| Crystal | Symmetry | Functional | Result |
|---|---|---|---|
| TiRu2O6 | Pbcn | r2SCAN | magnetic moment per atom 0.00 μB per atom |
| Al4Ir5Mn3 | P4mm, No. 99 | r2SCAN | volumetric mass density 12.48 g/cm3; cohesive energy per atom 5.75 eV per atom; DOS(EF) 0.247 per eV per atom |